ordered Ta0.5Nb0.5N in Pm, #6, +1% uniaxial strain along [100] by DFT (r2SCAN) → longest Nb–neighbour distance in the first coordination sphere 2.193 Å, strain averaged over the two transverse directions -0.246 %
MoNbN2 in Cm, #8, +1% biaxial strain in the (001) plane by DFT-PBEsol → longest Nb–neighbour distance in the first coordination sphere 2.229 Å, ε_⊥ (normal to the (001) plane) -0.666 %
NbTa5N6 in Cm, #8, at 5 GPa by DFT (r2SCAN) → longest Nb–neighbour distance in the first coordination sphere 2.170 Å, volumetric strain -1.504 %
Nb2ZrHfO8 in Pmm2, #25, +1.5% biaxial strain in the (001) plane by DFT-PBE → longest Nb–neighbour distance in the first coordination sphere 2.058 Å, ε_⊥ (normal to the (001) plane) -0.740 %